Crystal & Space group & System & Functional & Remark & Result \\
\hline
Pb$_{2}$GeSi & No. 12 & - & PBE & - & mass density 7.342 g/cm³; average nearest-neighbour interatomic distance 2.641 angstrom; unit cell dimension a 12.87 angstrom; unit cell dimension b 3.595 angstrom; c 10.36 angstrom; angle between the a and c axes of the conventional cell 103.6 deg \\
GaIn$_{3}$NAs$_{3}$ & No. 25 & - & WC & without LO-TO splitting & top zone-centre optical mode 393 1/cm \\
SnTiS$_{4}$ & No. 164 & -0.8% biaxial strain in the (0001) plane & PBE+D3(BJ) & - & lowest zone-center optical phonon frequency (negative if imaginary) 33.90 1/cm \\
beta-Zn2V2O7 & C2/m & -3.6% uniaxial strain along [100] & r2SCAN & - & CBM effective mass 1.49 m_e \\
Ti$_{2}$ScKO$_{6}$ & No. 38 & - & LDA & - & directionally averaged hole effective mass (harmonic mean) 1.689 m_e \\
CrMoW$_{2}$C$_{4}$ & No. 25 & -1.5% biaxial strain in the (001) plane & PBEsol & - & volume 9.6 Å³ per atom \\
Ti4Ge3C & P-43m & - & PET-MAD-S 1.6 (machine-learned potential) & - & enthalpy of formation 0.15 eV/atom \\
InAgO & P4222 & - & r2SCAN & - & DOS within ~0.4 eV of E$_{F}$ 0.250 states/eV per atom \\
ReTiW$_{2}$S$_{8}$ & No. 156 & +2% uniaxial strain along [11-20] & PBE+D3(BJ) & doubtful & DOS within ~0.4 eV of E$_{F}$ 0.290 states/eV per atom; spin polarization near the Fermi level 11.73 % \\
SnSi$_{2}$Ge$_{3}$ & No. 44 & - & PBEsol & - & enthalpy of formation 0.05 eV/atom \\
Ni$_{3}$PtFe$_{4}$ & No. 12 & - & vdW-DF-C09 & doubtful: it includes the strain energy of another functional's geometry & enthalpy of formation -0.09 eV/atom \\
CuAgNiGa & F-43m & - & PBE & - & enthalpy of formation -0.02 eV/atom \\
cubic perovskite RuBaO$_{3}$ & - & - & LDA & doubtful: it includes the strain energy of another functional's geometry & enthalpy of formation -2.35 eV/atom \\
Ti5Al2C3 & R-3m & -3% biaxial strain in the (0001) plane, other dimensions held & MACE-MPA-0 (machine-learned potential) & - & E$_{strained}$ − E$_{unstrained}$ 32.92 meV atom⁻¹; mean in-plane normal stress in the tension-positive convention -14.38 GPa \\
Co$_{8}$Mo$_{2}$NbTa & No. 156 & +2% uniaxial strain along [1-100] & RPBE & - & DOS within ~0.4 eV of E$_{F}$ 1.450 states/eV per atom; spin polarization near the Fermi level -10.47 %; largest atomic spin magnetic moment 0.974 μ_B \\
TiSi2O6 & C222 & -1.5% biaxial strain in the (100) plane & PBEsol & - & directionally averaged hole effective mass (harmonic mean) 2.100 m_e; E$_{strained}$ − E$_{unstrained}$ 3.601 meV atom⁻¹; mean in-plane normal stress in the tension-positive convention -2.294 GPa \\